{"compound": "alpha-silicon nitride", "system": "Pb incorporated on the Si sublattice, on the 6c site with 4 N neighbours at a mean 1.74 Å", "method": "DD-RSH-CAM", "remark": "this charge state isn't settled", "distance from the Pb atom to its nearest neighbour, N (charge +2) [Å]": 2.06, "displacement of the Pb atom from the lattice site (charge +2) [Å]": 1.63, "distance from the Pb atom to its nearest neighbour, N (charge +1) [Å]": 1.99, "displacement of the Pb atom from the lattice site (charge +1) [Å]": 0.25, "distance from the Pb atom to its nearest neighbour, N (charge 0) [Å]": 2.00, "displacement of the Pb atom from the lattice site (charge 0) [Å]": 0.12}